Calculated properties

w-AlN, Ru-for-Al substitution ($\mathrm{Ru_{Al}}$), charge +2, spin 1/2, about Cs symmetry, nucleus: Al with 4 N at 1.87 to 1.96 Å, 3.2 Å from the atom with the most spin | HSE06 hybrid DFT (remark: the isotropic part lacks core polarization) | principal ²⁷Al hyperfine value (smallest in size): 2.03 MHz | principal ²⁷Al hyperfine value (middle in size): 2.69 MHz | principal ²⁷Al hyperfine value (largest in size): 9.75 MHz
theta-Al$_2$O$_3$, Hf–Hf complex ($\mathrm{Hf_{Al}}$–$\mathrm{Hf_{Al}}$), charge +1, spin 1/2, on the Al site with 6 O at a mean 1.93 Å and the Al site with 6 O at a mean 1.93 Å, about Cs symmetry, nucleus: Al with 6 O at 1.84 to 2.01 Å, 3.01 Å from the atom with the most spin, mean of 2 alike | HSE06 hybrid DFT (remark: the isotropic part lacks core polarization) | principal ²⁷Al hyperfine value (smallest in size): 12.1 MHz | principal ²⁷Al hyperfine value (middle in size): 12.2 MHz | principal ²⁷Al hyperfine value (largest in size): 13.8 MHz